Simulation summary

According to r²SCAN, Zn7GaAl4 in P-3m1, No. 164 has a position of the reflectivity dip of 620 nm and a reflectance at the dip of 82 %.
At the r²SCAN level, Ho2In in P63/mmc shows an electric field gradient (EFG) V_zz at indium nuclei of 1.76 ×10²¹ V/m², a η of the EFG at In of 0.00, an In NQCC (absolute value) of 32.9 MHz and a max. NQR freq. (In) of 5.48 MHz.